With r²SCAN, we obtain for Al$_{4}$GaPd$_{3}$Y$_{2}$ in P-4m2, no. 115 a plasma frequency of 4.88 eV, a rms Fermi velocity of 5.38 ×10⁵ m/s, a resistivity times mean free path of 12.1 ×10⁻¹⁶ Ω m², a lowest plasma frequency of 3.16 eV, a highest plasma frequency of 5.55 eV and a resistivity times mean free path along best axis of 9.32 ×10⁻¹⁶ Ω m².
Calculations on SnIn$_{3}$Sr$_{2}$ in Cm, no. 8 with r²SCAN yield a plasma frequency of 3.06 eV, a rms Fermi velocity of 5.34 ×10⁵ m/s, a resistivity times mean free path of 29.9 ×10⁻¹⁶ Ω m², a lowest plasma frequency of 2.39 eV, a highest plasma frequency of 3.59 eV and a resistivity times mean free path along best axis of 23.4 ×10⁻¹⁶ Ω m².
With r²SCAN, we obtain for GaAuSr$_{2}$N in P2$_{1}$/m, no. 11 a plasma frequency of 2.80 eV, a rms Fermi velocity of 3.42 ×10⁵ m/s, a resistivity times mean free path of 24.3 ×10⁻¹⁶ Ω m², a lowest plasma frequency of 1.73 eV, a highest plasma frequency of 4.02 eV and a resistivity times mean free path along best axis of 14.2 ×10⁻¹⁶ Ω m².
With r²SCAN, we obtain for SrPt2InSi in P4/nmm a plasma frequency of 4.85 eV, a rms Fermi velocity of 5.97 ×10⁵ m/s, a resistivity times mean free path of 13.3 ×10⁻¹⁶ Ω m², a lowest plasma frequency of 4.25 eV, a highest plasma frequency of 5.12 eV and a resistivity times mean free path along best axis of 12.0 ×10⁻¹⁶ Ω m².
With r²SCAN+rVV10, we obtain for SnEu$_{2}$LaN in P4/mmm, no. 123 a plasma frequency of 0.96 eV, a rms Fermi velocity of 1.26 ×10⁵ m/s, a resistivity times mean free path of 96.9 ×10⁻¹⁶ Ω m², a lowest plasma frequency of 0.81 eV, a highest plasma frequency of 1.02 eV and a resistivity times mean free path along best axis of 87.8 ×10⁻¹⁶ Ω m².
With r²SCAN, we obtain for YFeRuP2 in I-4m2 a plasma frequency of 3.96 eV, a rms Fermi velocity of 4.38 ×10⁵ m/s, a resistivity times mean free path of 15.8 ×10⁻¹⁶ Ω m², a lowest plasma frequency of 3.32 eV, a highest plasma frequency of 4.99 eV and a resistivity times mean free path along best axis of 10.9 ×10⁻¹⁶ Ω m².
Calculations on Ag$_{3}$CuPd$_{4}$ in I4/mmm, no. 139 with r²SCAN yield a plasma frequency of 6.65 eV, a rms Fermi velocity of 8.29 ×10⁵ m/s, a resistivity times mean free path of 9.99 ×10⁻¹⁶ Ω m², a lowest plasma frequency of 6.44 eV, a highest plasma frequency of 6.76 eV and a resistivity times mean free path along best axis of 9.33 ×10⁻¹⁶ Ω m².
Calculations on AlNi$_{3}$Mg$_{2}$ in P6$_{3}$/mmc, no. 194 with r²SCAN yield a plasma frequency of 4.77 eV, a rms Fermi velocity of 5.19 ×10⁵ m/s, a resistivity times mean free path of 11.6 ×10⁻¹⁶ Ω m², a lowest plasma frequency of 3.73 eV, a highest plasma frequency of 6.36 eV and a resistivity times mean free path along best axis of 6.66 ×10⁻¹⁶ Ω m².